First-principles data

When a vanadium dopant on a Nb site (site 1 of 3) in Ta5Nb3C2N2 in P3m1 (on 1 of 12 sublattice sites) is calculated with r2SCAN+rVV10, the substitution energy E_sub is 0.4 eV. When Ag substituting for Pb in Cs2PbCrCl6 in I4/m (1 in 4) is calculated with DFT-PBEsol, the substitution energy E_sub is 0.7 eV.